Calculated properties

We ran PBEsol on PtAl4Si (R-3m) and found that its near-Fermi-level density of states (DOS, window half-width ≈ 0.2 eV) is 0.309 states/eV per atom.
When P_N in NbCrN (P4/nmm, tetragonal) (1 in 8) is calculated with r²SCAN+SOC, the energy of substitution is 4.23 eV.